When RuCo2 [P-3m1] is calculated with DFT-PBEsol (remark: not the ground state), the formation energy per atom is 0.19 eV atom⁻¹.